First-principles data

Within ωB97X-D3(BJ), the reactant complex of the gas-phase abstraction TiCpCl3 + GeH3 → TiCpCl2 + GeH3Cl (doublet) is found to have an entropy relative to the separated reactants at 298 K and 1 bar of -131.4 J/(mol K), a Hirshfeld partial charge summed over the first reactant's atoms of 0.03 e and a fragment spin population of reactant 1 of 0.05. Within LAK on r2SCAN geometries, an O atom (neighbours Zn at 1.92 Å (which has 3 O), Zn at 1.98 Å (4 O), In at 2.11 Å (5 O), In at 2.57 Å (5 O); 2.47 Å from the defect) at interstitial H (charge -1; as H on metal; nearest metals In at 1.7 Å, Zn at 1.8 Å, In at 2.1 Å, In at 3.3 Å and In at 3.4 Å) in amorphous oxide of In and Zn in the atomic ratio 2:1 (remark: such values missed their lab check; a learned potential made the glass; usually not the lowest form at this charge) is found to have a ¹⁷O quadrupole coupling constant (C_Q) of 3.77 MHz and an electric-field-gradient (EFG) asymmetry η of 0.38. An Ir-on-Sn substitution in rutile tin dioxide in P42/mnm, #136 (most stable geometry for each charge state) was studied in HSE06 (remark: the supercell may bias an open shell's anisotropy; not checked against measurements), where its ΔE^f (q = +1, EF = Ev, hydrostatic, ΔV/V0 = -1.5%) equals -102 meV, its ΔE^f (q = +1, EF = Ev, hydrostatic, ΔV/V0 = +1.5%) equals 97 meV, its change in defect formation energy at -2% biaxial strain in the (001) plane for charge state +1, with the Fermi level at the VBM equals -235 meV, its change in defect formation energy at +2% biaxial strain in the (001) plane for charge state +1, with the Fermi level at the VBM equals 194 meV, its strain-induced shift in formation energy for charge state q = +1 with EF at the valence band maximum, uniaxial stress along [100], ε = -1% equals -25 meV and its strain-induced shift in formation energy for charge state q = +1 with EF at the valence band maximum, uniaxial stress along [100], ε = +1% equals 20 meV. gaseous SnFBr (name: bromofluorotin) was studied in G0W0@ωB97X-D3(BJ)//ωB97X-D3(BJ) (remark: not checked against measurements), where its IE of occupied level 2, numbered from the top with degenerate levels merged equals 10.9 eV, its IE of occupied level 3, numbered from the top with degenerate levels merged equals 11.0 eV, its IE of occupied level 4, numbered from the top with degenerate levels merged equals 13.4 eV, its IE of occupied level 5, numbered from the top with degenerate levels merged equals 14.0 eV, its IE of occupied level 6, numbered from the top with degenerate levels merged equals 16.6 eV and its IE of occupied level 7, numbered from the top with degenerate levels merged equals 23.8 eV. Within r2SCAN, an O atom (bonded to 2 In and 1 Zn; 3.65 Å from the defect) at an O vacancy holding one H (charge +1; as H on metal; the missing O was bonded to 3 In and 1 Zn; nearest metals Zn at 2.0 Å, In at 2.3 Å, In at 2.4 Å, In at 2.8 Å and In at 2.8 Å) in amorphous InGaZnO_x (In/Ga/Zn molar ratio 5/1/6) (remark: such values missed their lab check; a learned potential made the glass) is found to have a ¹⁷O quadrupole coupling constant (C_Q) of 4.10 MHz and an electric-field-gradient (EFG) asymmetry η of 0.62. An O atom (bonded to 2 In and 1 Ga; 3.29 Å from the defect) at interstitial H (charge -1; as H on metal; nearest metals Ga at 1.7 Å, In at 2.1 Å, Zn at 3.5 Å, Ga at 3.6 Å and Ga at 3.8 Å) in amorphous InGaZnO_x (In/Ga/Zn molar ratio 1/2/1) was studied in r2SCAN (remark: not checked against measurements; a learned potential made the glass; usually not the lowest form at this charge; includes a lasting rearrangement of the glass; without the cell's charged background, about 0.2 eV higher per unit of positive charge; with the core hole its sign may differ), where its initial-state O 1s core-level shift (CLS) from the mean O binding energy in the defect-free film equals -0.05 eV and its initial-state oxygen 1s core-electron binding energy minus that of the same atom without the defect equals 0.23 eV. Within PBEsol at r2SCAN's lattice, O on C's site next to Sn on C's site in C in Fd-3m (charge +1, Cs symmetry) is found to have a mean separation of the defect's oxygen atom from 2 neighbouring carbon atoms of 1.453 Å. Within r2SCAN + T-matrix and Boltzmann transport, Cr at an interstitial site in diamond-cubic germanium in Fd-3m, #227 (defect charge +1, spin moment 5 μB, concentration 1·10²⁰ cm⁻³, neglecting scattering by free electrons and holes) (remark: this method missed its lab check on dopants that give free carriers; leaves out scattering by the defect's spin or reorientation) is found to have a mean phonon scattering rate at 0.5 THz due solely to defect-induced IFC changes of 0.023 ns⁻¹, a mean phonon scattering rate at 1 THz due solely to defect-induced IFC changes of 0.40 ns⁻¹, a mean phonon scattering rate at 1.5 THz due solely to defect-induced IFC changes of 3.3 ns⁻¹, a mean phonon scattering rate at 2 THz due solely to defect-induced IFC changes of 42 ns⁻¹, a mean phonon scattering rate at 3 THz due solely to defect-induced IFC changes of 20 ns⁻¹ and a mean phonon scattering rate at 4 THz due solely to defect-induced IFC changes of 30 ns⁻¹. N on O's site next to Si on Y's site in cubic Y2O3 in Ia-3 (charge +1, C1 symmetry, local vibrational mode: the 5th highest of 5, mostly of atoms other than the defect's Si and N) was studied in r2SCAN (remark: its lab check passed, but had no case like this; may lie within the host's longitudinal optical band), where its harmonic wavenumber equals 630 cm^-1. Within HSE06, a Mn-on-B substitution in zinc-blende boron nitride (charge +1, spin 1/2, about D2d symmetry, nucleus: Mn with 4 N at 1.75 Å, part of the defect and with the most spin) (remark: not checked against measurements) is found to have a CQ(⁵⁵Mn) of 98.2 MHz and an EFG asymmetry (Vxx − Vyy)/Vzz of 0.00. A C atom (bonded to 3 H and Ga, and to Zr of the surface) of intact adsorbed GaMe3 on bare (-111) surface of monoclinic ZrO2 (adsorbed at an areal density of 0.75/nm²) was studied in HSE06 ΔSCF on r2SCAN+rVV10 geometries (remark: not checked against measurements), where its C 1s binding energy shift with respect to C bound to 3 H and one Ga in gaseous trimethylgallium equals -1.02 eV. Within DD-PBE0 on HSE06 geometries, a S-on-O substitution complexed with a Be-on-Ga substitution in monoclinic gallium oxide (charge 0, spin 1/2, on the Ga site with 4 O at a mean 1.84 Å and the O site with 3 Ga at a mean 1.91 Å, about Cs symmetry, nucleus: O with 1 Be at 1.61 Å and 2 Ga at 1.84 to 1.93 Å, 2.81 Å from the atom with the most spin, mean of 2 alike) (remark: this charge is never the stable one) is found to have an isotropic part of the ¹⁷O hyperfine tensor of -10.8 MHz, an electron–nuclear dipolar coupling constant T for ¹⁷O (A∥ = A_iso + 2T) of -7.85 MHz, a ¹⁷O CQ of 5.33 MHz and an integrated spin magnetization in the atom's Voronoi volume of 0.045 electrons. Within HISS + one-dimensional multiphonon theory with HSE06 coupling, a missing Zn atom complexed with a Cu-on-Zn substitution in wurtzite zinc oxide in P63mc, #186 (spin-polarized, total moment 2 μB at charge state -1 and 1 μB at charge state -2, not the lowest-energy structure but a metastable one at charge state -1) (remark: other routes probably dominate; such values missed their lab check badly, and real capture can be far faster) is found to have a direct MPE electron capture cross section at room temperature (initial charge -1) of 8.3e-22 cm². O_i near the SiO2/Si(001) interface in model 2 (1.5 Å into the Si from interface 1, bonded to 2 Si at charge 0) was studied in HSE06 (remark: one site in one model), where its net spin polarization N↑ − N↓ in charge state 0 equals 0.00 μB, its shortest bond length of the O atom, to Si, charge state 0 equals 1.620 Å and its IAO charge of the O atom, charge state 0 equals -0.91 e. F diffusion toward the bulk at the Sc-terminated ScSi(010) surface (axes c < a < b, 1.7 F atoms/nm², from its most stable site up to 2.15 Å deep to that 2.15 to 4.3 Å deep) was studied in r2SCAN+rVV10 on rescaled rev-vdW-DF2 geometries (remark: not checked against measurements; run without spin, though it may be magnetic; metastable, as a structure with a displaced host atom lies lower; not the effective barrier, as the route passes a lower minimum that would trap the atom), where its energy of the saddle point relative to the starting site, without zero-point energy equals 0.03 eV. Within r2SCAN, an Y-on-Zr substitution complexed with a C-on-O substitution in HZO in Pc, #7 (polar orthorhombic phase, Hf and Zr in alternate (001) planes, charge +2, at a 4-fold site of O, C1 symmetry, local vibrational mode: the 2nd highest of 2, an asymmetric O-C-O stretch) (remark: its lab check passed, but had no case like this) is found to have a harmonic wavenumber of 990 cm^-1 and an ω_harm (¹²C → ¹³C at the defect's C) of 965 cm^-1. Within r2SCAN+rVV10, the etch step *NH + HCl(g) → Cl (on 2 Mo) + *NH-H (HCl splitting its H-Cl bond; once the site has reacted with 1 HCl) on bare β-Mo2N(001) (1.44 nm² cell) (remark: not checked against measurements; a barrierless path may exist; a higher saddle may lie on the way; a lower path may exist; r2SCAN+rVV10's magnetism here may be an artefact; the saddle covers only a later part of the step; the saddle covers only part of the step; the surface is metastable, as it has a lower form) is found to have an activation energy of the reverse reaction of 0.38 eV. an extra Y atom in porous organosilicate glass (SiCOH) with two methyl groups to three Si (q = +1, midgap Fermi level, mean over the most stable site in each supercell) was studied in HSE06 on r2SCAN geometries (remark: not checked against measurements; the glass is a bond-switching model), where its solution energy relative to a free yttrium atom equals -5.26 eV. the reaction CH3CH2OH* → CH3CHOH* + H* on Rh(111) precovered with 1.3 hfac per nm² (1.57 nm² cell, hfac: hexafluoroacetylacetonate) was studied in rev-vdW-DF2 (remark: not checked against measurements), where its surface reaction energy ΔE, each adsorbate in its own cell equals 0.06 eV. A Mn-on-Si substitution in 4H-silicon carbide (4H, Si(k) site, charge state -1, 4 unpaired electrons) was studied in r2SCAN (remark: rough, as its electronic state depends on the k-points; sensitive to a small gap between the defect's levels), where its Mn–C stretching force constant for the 4 nearest C neighbors equals 7.9 eV/Å². Within r2SCAN+rVV10, perovskite CaTiO3 with 1 substitutional Sc_Ti and 1 interstitial H in 8 formula units (stress-free P1 structure, lowest-energy arrangement identified) (remark: not checked against measurements) is found to have an effective coordination number of Ti of 5.7, a Δr_max(Ti) from the ideal site of 0.16 Å, a mean scandium–ligand distance of 2.078 Å, a minimum first-shell bond length R_min of Sc of 2.062 Å, an effective coordination number of Sc of 6 and a Δr_max(Sc) from the ideal site of 0.04 Å. A Mo-on-Al substitution in 2H-aluminum nitride (charge +2, spin 1/2, about Cs symmetry, nucleus: N with 1 Mo at 1.91 Å and 3 Al at 1.94 to 1.97 Å, 1.91 Å from the atom with the most spin, mean of 2 alike) was studied in r2SCAN on HSE06 geometries, where its CQ(¹⁴N) equals -0.76 MHz and its integrated spin magnetization in the atom's Voronoi volume equals 0.046 electrons. AlEt3 adsorbed on bare Al(111) (coverage 0.91 per nm², intact) was studied in r2SCAN+rVV10 (remark: some Bader basins are ill defined), where its net QTAIM charge of the adsorbate equals -0.19 e. Within RPBE//rev-vdW-DF2, the reaction Cu(CH3CH(CH2)CH3)* → Cu(CH3C(CH2)CH3)* + H* on Al/Cu-terminated η2-CuAl(001) (axes b < c < a) (remark: this method puts whole depositions too far uphill) is found to have a surface reaction energy ΔE, each adsorbate in its own cell of 0.37 eV. the aqueous cleavage of the In-O bond of In(OH)2(H2O)-OZn(OH)(H2O)2 (a cluster model of an oxide of In, Ga, Zn or Sn, such as IGZO or ITO) by H2O2 (keeping its O-O bond) (3 additional explicit waters, etchant concentration 1 mol/L, via initial coordination of the entering group to the metal) was studied in ωB97M-V/SMD//B3LYP-D4 (remark: this method missed its lab check; the metal has fewer neighbors than in many solids, so may react far more easily than its film; the metal may hold too few waters; ωB97M-V's barriers on metals are below measured ones; forms with a further bridge, which can be much lower, were left out), where its overall free-energy barrier ΔG‡ (25 °C, largest climb from the reactants or any earlier minimum) equals 30.9 kJ/mol and its log10 of the per-bond transition state theory rate in s⁻¹ at 25 °C in 1 M etchant equals 7.4. Within r2SCAN+rVV10, the removal of one surface atom as TiBr4(g) on TiO2-terminated (001) surface of tetragonal SrTiO3, bare before adsorbing 5.0 HBr per nm² (1.21 nm² surface cell) (remark: not checked against measurements; a rebuilt layer, which a real surface needn't reach; an upper bound) is found to have an energy cost of removal at the easiest site found, with any ligands abstracted from the surface of 5.70 eV. Ni migration by the vacancy mechanism in IrSi in Pnma (on Ir's site, paired with a vacancy of Ir, axes b < a < c) was studied in optB86b-vdW on r2SCAN geometries (remark: not checked against measurements), where its impurity–vacancy binding energy (positive if attractive) equals 0.01 eV. Within HSE06 on r2SCAN geometries, Co hopping between interstitial positions in Ta5N6 in P63/mcm, #193 (remark: not checked against measurements; a lower path may be missing; may be a little too low, as the path may rely on the cell's periodic images; a hybrid on so coarse a k-mesh is unreliable in a metal) is found to have a migration energy in the (001) plane of 3.61 eV. An O atom (bonded to 1 Ga and 3 Zn; 3.84 Å from the defect) at interstitial H (charge -1; as a hydroxyl; nearest metals Zn at 2.4 Å, Zn at 2.5 Å, Ga at 2.6 Å, Zn at 2.7 Å and Ga at 3.2 Å) in amorphous oxide of Ga and Zn in the atomic ratio 1:2 was studied in LAK on r2SCAN geometries (remark: such values missed their lab check; a learned potential made the glass; the structure isn't a minimum in HSE06; metals trap two of the electrons, and in HSE06 such forms are almost never as stable as charge +1; includes a lasting rearrangement of the glass), where its ¹⁷O quadrupole coupling constant (C_Q) equals -2.10 MHz. CHCH(CH)O on Ir(100) was studied in RPBE//rev-vdW-DF2 (remark: the same calculation in rev-vdW-DF2 missed its lab check), where its ΔE_form with CH4, H2O and H2 gases as the energy reference equals 4.42 eV. Within HSE06 on r2SCAN+rVV10 geometries, antipolar orthorhombic (Pbca) HfO2 with Ce on 12.5% of the cation sites (clamped to the polar phase's (001) plane at +2% biaxial strain, in its own lowest orientation, one quasi-random Hf28Ce4O64 cell) (remark: not checked against measurements) is found to have a highest occupied level relative to that of the polar Pca2_1 film, aligned at the anions of -0.09 eV and a conduction band minimum relative to that of the polar Pca21 film (aligned at the anions) of 0.03 eV. Within PBEsol, Er-doped polar orthorhombic ZrO2 (Pca2₁) with Er on 6.25% of cation sites and charge-compensating vacancies on 1.56% of O sites ((111) layer under equibiaxial strain of 0%, one Zr30Er2O63 special quasi-random cell, domain-wall-free switching with interchange of spacer and polar sublayers) (remark: the same calculation in r2SCAN+rVV10 missed its lab check; real films switch at far lower fields) is found to have a homogeneous-switching coercive field from the path's steepest slope, forward of 7.8 MV/cm and an intrinsic Ec from the steepest slope of the path (backward) of 5.9 MV/cm.